## VN [P-6m2], Be on V's site, rich limits set by the pure elements or spontaneous vacancies, ignoring other compounds
RPBE on r2SCAN geometries results
remark: not checked against measurements; a structure wasn't relaxed in its final electronic state
solution energy (V-rich, Be from bulk Be): 3.24 eV
solution energy (N-rich, Be from bulk Be): 1.30 eV

## InGaZnO4 in the amorphous phase, O atom (bonded to 2 In and 1 Zn; 3.73 Å from the defect) at an O vacancy holding one H (charge -1; as H on metal; the missing O was bonded to 3 In and 1 Zn; nearest metals In at 2.1 Å, In at 2.1 Å, In at 2.4 Å, Zn at 2.4 Å and Zn at 3.0 Å)
HSE06 on r2SCAN geometries results
remark: such values missed their lab check; a learned potential made the glass; it may ionize in a larger cell; metals trap two of the electrons, and in HSE06 such forms are almost never as stable as charge +1
quadrupole coupling C_Q of ¹⁷O: 5.03 MHz

## a-Si2N2O terminated by NH2 (1.7 nm⁻²), OH (3.4 nm⁻²) and NH (3.4 nm⁻²), surface Si atom (bonded to 2 O and N, and to O of the adsorbate; 1.8 Å below the adsorbate-free surface's top heavy atom) beside the adsorbed product of the step NH2* + H2O2 → OOH* + NH3, surface coverage 0.85 nm⁻²
HSE06 ΔSCF on r2SCAN+rVV10 geometries results
remark: its lab check passed, but had no case like this; one small patch, and a learned potential made the glass; the surface is metastable, as it has a lower form; the product may have lower forms
core-level Si 2p3/2 binding energy (from the vacuum level of the adsorbate-free surface, calibrated to one measured line): 107.30 eV
core-level Si 2p3/2 binding-energy shift (relative to the substrate's own line): 0.60 eV

## amorphous Ga-Zn oxide (Ga:Zn = 1:5), O atom (neighbours Zn at 1.92 Å (which has 4 O), Zn at 1.92 Å (3 O), Zn at 1.99 Å (4 O), Zn at 2.08 Å (4 O)), defect-free, quenched sample 5, 1 eV broadening, energy scale calibrated to ZnO's measured peak
LAK with a full core hole on r2SCAN geometries results
remark: not checked against measurements; a learned potential made the glass
peak cross-section of the O K-edge absorption (1st of 2 peaks): 1.19 Mb
peak cross-section of the O K-edge absorption (2nd of 2 peaks): 0.42 Mb